r2SCAN+D3(BJ) predicts that a neutral Se interstitial in Ga2TeSe [P-6m2] (32-atom cell) has a maximum displacement of a host atom from its unrelaxed position of 0.880 Å.
PBEsol gives neutral interstitial oxygen in IrO2 [P42/mnm, No. 136] (supercell of 24 atoms) a maximum displacement of a host atom from its unrelaxed position of 0.601 Å.
PBE+D3(BJ) predicts that neutral interstitial selenium in HfSSe [P3m1, No. 156] (+1.5% biaxial strain in the (0001) plane, 27-atom supercell) has a maximum displacement of a host atom from its unrelaxed position of 1.181 Å.
PBE gives neutral interstitial selenium in Cd2Zn3S4Se [R3m, No. 160] (supercell of 40 atoms) a maximum displacement of a host atom from its unrelaxed position of 1.255 Å.
PBE gives a neutral O interstitial in Hf2GeSiO8 [I-4] (24-atom cell) a maximum displacement of a host atom from its unrelaxed position of 0.858 Å.
PBEsol gives neutral interstitial nitrogen in HfVN2 [P3m1, No. 156] (+2.4% biaxial strain in the (0001) plane, 36-atom supercell) a maximum displacement of a host atom from its unrelaxed position of 0.661 Å.
PBEsol gives a neutral hydrogen interstitial defect in ZrTi3O8 [Cm, No. 8] (supercell of 36 atoms) a maximum displacement of a host atom from its unrelaxed position of 0.314 Å.
LDA gives a neutral Ga vacancy (site 1 of 2) in InGa3N2As2 [Amm2] (32-atom cell) a maximum displacement of a host atom from its unrelaxed position of 0.429 Å.